Simulation summary

1. C-site B complexed with H in the vicinity of the interface between SiO2 and basal-plane 4H-SiC, distance from interface 1 3.8 Å, within 4H-SiC, (0001) Si-face in contact with SiO2: TASK (remark: one site in one model; one charge is only metastable; the same calculation in HSE06 missed its lab check) E(0/-1) − EV in terms of the 4H-SiC valence band edge 3.32 eV